Calculated properties

PBEsol + Landauer transport gives Sn at the Σ3 (111)[1$\bar{1}$0] symmetric tilt grain boundary in bcc W (substituting for W, 2.87 solute atoms per nm²) (remark: the same calculation in r2SCAN missed its lab check on pure metals' clean boundaries; may not be converged) an excess specific resistance relative to the clean boundary of 0.15 fΩ m², an area-normalized resistance of 1.56 fΩ m², a 1 − T̄ (T̄ = mean electron transmission probability) of 59.2 % and an area-normalised Landauer conductance, G/A of 0.3791 ×10¹⁵ S/m².